First-principles data

When CaPtO3 (Pnma) is calculated with DFT (r2SCAN), the root mean square displacement (RMSD) of Ca along the crystallographic a axis at 298 K is 0.071 Å, the rms displacement u_rms of Ca along [010] at T = 298 K is 0.082 Å, the rms thermal displacement of Ca atoms parallel to c at 298 K is 0.077 Å, the root mean square displacement (RMSD) of Pt along the crystallographic a axis at 298 K is 0.049 Å, the rms displacement u_rms of Pt along [010] at T = 298 K is 0.051 Å and the rms thermal displacement of Pt atoms parallel to c at 298 K is 0.053 Å. We ran r2SCAN+rVV10 on Ba3SrTe4 (Cmmm) and found that its root mean square displacement (RMSD) of Ba along the crystallographic a axis at 298 K is 0.111 Å, its rms displacement u_rms of Ba along [010] at T = 298 K is 0.113 Å, its rms thermal displacement of Ba atoms parallel to c at 298 K is 0.109 Å, its root mean square displacement (RMSD) of Sr along the crystallographic a axis at 298 K is 0.115 Å, its rms displacement u_rms of Sr along [010] at T = 298 K is 0.117 Å and its rms thermal displacement of Sr atoms parallel to c at 298 K is 0.116 Å. We ran DFT (r2SCAN) on MgSrO₂ (Pnma, #62) and found that its root mean square displacement (RMSD) of Sr along the crystallographic a axis at 298 K is 0.085 Å, its rms displacement u_rms of Sr along [010] at T = 298 K is 0.069 Å, its rms thermal displacement of Sr atoms parallel to c at 298 K is 0.076 Å, its root mean square displacement (RMSD) of Mg along the crystallographic a axis at 298 K is 0.080 Å, its rms displacement u_rms of Mg along [010] at T = 298 K is 0.072 Å and its rms thermal displacement of Mg atoms parallel to c at 298 K is 0.074 Å. When picromerite (K₂Mg(SO₄)₂·6H₂O) is calculated with DFT (r2SCAN), the root mean square displacement (RMSD) of H along the crystallographic a axis at 298 K is 0.183 Å, the rms displacement u_rms of H along [010] at T = 298 K is 0.188 Å, the rms thermal displacement of H atoms parallel to c at 298 K is 0.181 Å, the root mean square displacement (RMSD) of S along the crystallographic a axis at 298 K is 0.126 Å, the rms displacement u_rms of S along [010] at T = 298 K is 0.131 Å and the rms thermal displacement of S atoms parallel to c at 298 K is 0.118 Å. We ran DFT (r2SCAN) on W₂AgYO₈ (P2/c, #13) and found that its root mean square displacement (RMSD) of W along the crystallographic a axis at 298 K is 0.072 Å, its rms displacement u_rms of W along [010] at T = 298 K is 0.085 Å, its rms thermal displacement of W atoms parallel to c at 298 K is 0.084 Å, its root mean square displacement (RMSD) of O along the crystallographic a axis at 298 K is 0.107 Å, its rms displacement u_rms of O along [010] at T = 298 K is 0.113 Å and its rms thermal displacement of O atoms parallel to c at 298 K is 0.109 Å. When NbLuO₄ (P2/c, #13) is calculated with DFT (r2SCAN), the root mean square displacement (RMSD) of O along the crystallographic a axis at 298 K is 0.076 Å, the rms displacement u_rms of O along [010] at T = 298 K is 0.077 Å and the rms thermal displacement of O atoms parallel to c at 298 K is 0.079 Å. We ran r2SCAN+rVV10 on NpLa₃K₄Se₈ (R3̄m, #166) and found that its rms thermal displacement of Se atoms parallel to c at 298 K is 0.106 Å and its 298 K rms displacement ⟨u_⊥c²⟩^(1/2) of selenium atoms is 0.101 Å. When Cr₂Ca₃O₇ (Cmc2₁, #36) is calculated with r2SCAN+U, the root mean square displacement (RMSD) of O along the crystallographic a axis at 298 K is 0.082 Å, the rms displacement u_rms of O along [010] at T = 298 K is 0.082 Å and the rms thermal displacement of O atoms parallel to c at 298 K is 0.085 Å. When VF₄ (P2₁/c, #14) is calculated with r2SCAN+U+rVV10, the root mean square displacement (RMSD) of V along the crystallographic a axis at 298 K is 0.103 Å, the rms displacement u_rms of V along [010] at T = 298 K is 0.087 Å, the rms thermal displacement of V atoms parallel to c at 298 K is 0.079 Å, the root mean square displacement (RMSD) of F along the crystallographic a axis at 298 K is 0.131 Å, the rms displacement u_rms of F along [010] at T = 298 K is 0.132 Å and the rms thermal displacement of F atoms parallel to c at 298 K is 0.128 Å. When Ag2GeF6 (P21/c) is calculated with DFT (r2SCAN), the root mean square displacement (RMSD) of Ag along the crystallographic a axis at 298 K is 0.183 Å, the rms displacement u_rms of Ag along [010] at T = 298 K is 0.205 Å, the rms thermal displacement of Ag atoms parallel to c at 298 K is 0.198 Å, the root mean square displacement (RMSD) of Ge along the crystallographic a axis at 298 K is 0.165 Å, the rms displacement u_rms of Ge along [010] at T = 298 K is 0.167 Å and the rms thermal displacement of Ge atoms parallel to c at 298 K is 0.167 Å. When GaZn₂AgTe₄ (I4̄2m, #121) is calculated with r2SCAN+rVV10, the rms thermal displacement of Te atoms parallel to c at 298 K is 0.113 Å and the 298 K rms displacement ⟨u_⊥c²⟩^(1/2) of tellurium atoms is 0.111 Å. We ran DFT (r2SCAN) on NdOF (Pnma) and found that its root mean square displacement (RMSD) of F along the crystallographic a axis at 298 K is 0.112 Å, its rms displacement u_rms of F along [010] at T = 298 K is 0.126 Å and its rms thermal displacement of F atoms parallel to c at 298 K is 0.108 Å.